Simulation summary

HSEsol gives the (100) surface of Cu2GeSe3 [Cmc21] (5.8 Å film) (remark: doubtful: it includes the strain energy of another functional's geometry) a surface energy of 0.26 J/m².
PBEsol gives Ta$_2$MoGe$_2$Si$_4$(0 0 1) surface [C2, no. 5] (6.6 Å film) a surface energy of 2.20 J/m².
r2SCAN+rVV10 predicts that La$_2$PtPd$_2$(0 0 1) surface [Immm, no. 71] (8.0 Å film) has a surface energy of 1.59 J/m².
PBEsol gives SrLa$_4$Se$_5$(0 0 1) surface [I4/mmm, no. 139] (15.1 Å film) a surface energy of 0.58 J/m².
SevenNet-l3i5 (machine-learned potential) gives ordered Ta$_{1.5}$Nb$_{0.5}$Mn(1 1 0) surface [P4/mmm, no. 123] (8.7 Å film) a surface energy of 1.82 J/m².
PBEsol gives the (010) surface of TiSiO4 [Cmmm] (9.4 Å film) a surface energy of 1.28 J/m².
r2SCAN gives the (100) surface of CaPtZnAl2 [I4mm] (10.3 Å film) a surface energy of 1.25 J/m².
MACE-MPA-0 (machine-learned potential) gives La$_2$CoNiO$_6$(11$\bar{2}$0) surface [R$\bar{3}$, no. 148] (5.4 Å film) a surface energy of 0.80 J/m².
PBEsol predicts that Hg$_2$Zn$_2$SeTe$_3$(11$\bar{2}$0) surface [P3m1, no. 156] (6.6 Å film) has a surface energy of 0.21 J/m².
r2SCAN gives TiTa$_2$WN$_4$(11$\bar{2}$0) surface [P3m1, no. 156] (5.8 Å film) a surface energy of 3.04 J/m².
HSE06 predicts that a (10-10)-oriented MgLaAu4Zn2 surface [R-3m] (6.4 Å film) (remark: doubtful: it includes the strain energy of another functional's geometry) has a surface energy of 0.96 J/m².
vdW-DF2 predicts that Ca$_2$Mg$_4$Zn(0001) surface [R$\bar{3}$m, no. 166] (14.8 Å film) has a surface energy of 0.44 J/m².
PBEsol predicts that YZrP$_2$(10$\bar{1}$0) surface [R$\bar{3}$m, no. 166] (5.5 Å film) has a surface energy of 2.05 J/m².
PET-OMat-S (machine-learned potential) gives the (110) surface of GdPd2In [Fm-3m] (7.1 Å film) a surface energy of 0.85 J/m².
SCAN+rVV10 predicts that ordered Mg$_{0.2}$Zn$_{0.8}$Pt(1 0 1) surface [P4/mmm, no. 123] (8.5 Å film) (remark: doubtful: it includes the strain energy of another functional's geometry) has a surface energy of 2.16 J/m².
PBEsol predicts that the (010) surface of BaCaO2 [Pnma] (5.5 Å film) has a surface energy of 0.89 J/m².
PBEsol predicts that AuAgBiSe$_3$(0 1 0) surface [P2$_1$/m, no. 11] (8.2 Å film) has a surface energy of 0.21 J/m².
SCAN+rVV10 gives the (110) surface of LaPt3Al2 [Cmcm] (19.0 Å film) (remark: doubtful: it includes the strain energy of another functional's geometry) a surface energy of 1.84 J/m².
PBEsol gives Fe$_4$Co(0 0 1) surface [Fmmm, no. 69] (9.9 Å film) a surface energy of 2.88 J/m².
PBEsol+SOC gives MgCe(1 1 0) surface [Pm$\bar{3}$m, no. 221] (8.0 Å film) a surface energy of 1.01 J/m².
PET-OMAD-S (machine-learned potential) predicts that SrCu$_2$Sn(10$\bar{1}$0) surface [P6$_3$/mmc, no. 194] (7.6 Å film) has a surface energy of 1.01 J/m².
r2SCAN+rVV10 predicts that TiCoAs(0 1 0) surface [Pnma, no. 62] (7.3 Å film) has a surface energy of 2.53 J/m².
PBEsol predicts that the (100) surface of CuClI [P-1] (12.0 Å film) has a surface energy of 0.24 J/m².
r2SCAN+rVV10 gives PtNi$_3$(10$\bar{1}$0) surface [R$\bar{3}$m, no. 166] (4.5 Å film) (remark: doubtful: it includes the strain energy of another functional's geometry) a surface energy of 2.43 J/m².
PBEsol predicts that V$_2$CS(11$\bar{2}$0) surface [R$\bar{3}$m, no. 166] (7.6 Å film) has a surface energy of 2.35 J/m².
HSE06 gives VAlO$_3$(1 0 0) surface [P2$_1$/m, no. 11] (9.8 Å film) (remark: not the ground state) a surface energy of 1.53 J/m².
sX-LDA predicts that LaPt(1 1 0) surface [Fm$\bar{3}$m, no. 225] (16.8 Å film) (remark: doubtful: it includes the strain energy of another functional's geometry) has a surface energy of 1.15 J/m².
r2SCAN predicts that BaSiSe$_3$(0 0 1) surface [C2/m, no. 12] (5.3 Å film) has a surface energy of 0.15 J/m².
r2SCAN predicts that SrIrRh$_2$Ga$_4$(10$\bar{1}$0) surface [R$\bar{3}$m, no. 166] (6.1 Å film) has a surface energy of 1.46 J/m².
HISS gives NaCdSbS$_3$(1 1 0) surface [C2/c, no. 15] (8.5 Å film) (remark: doubtful: it includes the strain energy of another functional's geometry) a surface energy of 0.39 J/m².
PET-OMat-S (machine-learned potential) gives CaY$_5$Se$_6$(0 1 0) surface [C2/m, no. 12] (18.1 Å film) a surface energy of 0.80 J/m².
r2SCAN gives the (11-20) surface of Ta4SnC2As [P-6m2] (6.5 Å film) a surface energy of 2.21 J/m².